{"compound": "single Al adatom at a B-type step on Al(111) with 50% Cu in the edge row, at every other site", "method": "transition-state theory on r²SCAN+rVV10", "remark": "this method missed its lab check on barriers; the added element's arrangement is assumed", "rate per path of hopping along the step's foot (25 °C) [s⁻¹]": 62000, "rate per path of hopping along the step's foot (100 °C) [s⁻¹]": 2.3e+06, "rate per path of hopping along the step's foot (250 °C) [s⁻¹]": 1.4e+08, "rate per path of hopping along the step's foot (400 °C) [s⁻¹]": 1.3e+09}
{"compound": "isolated Co adatom at a close-packed step edge of Ag(100)", "method": "transition-state theory on PBEsol with r²SCAN+rVV10's prefactor", "remark": "the same calculation in r2SCAN+rVV10 missed its lab check on barriers", "rate per path of hopping along the step's foot (25 °C) [s⁻¹]": 13000, "rate per path of hopping along the step's foot (100 °C) [s⁻¹]": 640000, "rate per path of hopping along the step's foot (250 °C) [s⁻¹]": 5.7e+07, "rate per path of hopping along the step's foot (400 °C) [s⁻¹]": 6.8e+08}
{"compound": "single Pt adatom at a square-microfacet (A-type) step on the Ru(0001) surface", "method": "transition-state theory on r²SCAN+rVV10 with PBEsol's prefactor", "remark": "this method missed its lab check on barriers; the slab's magnetism may be an artefact", "rate per path of hopping along the step's foot (25 °C) [s⁻¹]": 0.15, "rate per path of hopping along the step's foot (100 °C) [s⁻¹]": 72, "rate per path of hopping along the step's foot (250 °C) [s⁻¹]": 84000, "rate per path of hopping along the step's foot (400 °C) [s⁻¹]": 4.2e+06}
{"compound": "single Zr adatom at a square-microfacet (A-type) step on the Os(0001) surface", "method": "transition-state theory on PBEsol with r²SCAN+rVV10's prefactor", "remark": "the same calculation in r2SCAN+rVV10 missed its lab check on barriers", "rate per path of hopping along the step's foot (25 °C) [s⁻¹]": 1.4, "rate per path of hopping along the step's foot (100 °C) [s⁻¹]": 430, "rate per path of hopping along the step's foot (250 °C) [s⁻¹]": 290000, "rate per path of hopping along the step's foot (400 °C) [s⁻¹]": 1.1e+07}